| formula | space group | functional | electric field gradient (EFG) V$_{zz}$ at silver nuclei [×10²¹ V/m²] | η$_Q$(Ag) | electric field gradient (EFG) V$_{zz}$ at calcium nuclei [×10²¹ V/m²] | η$_Q$(Ca) | size of the Ca NMR quadrupolar coupling C$_Q$ [MHz] | highest nuclear quadrupole resonance frequency of calcium [MHz] |
|---|---|---|---|---|---|---|---|---|
| Ca$_2$AgO$_2$(AsO$_4$) | Cmc2$_1$, #36 | r2SCAN meta-GGA | -6.16 | 0.35 | -1.21 | 0.90 | 1.20 | 0.234 |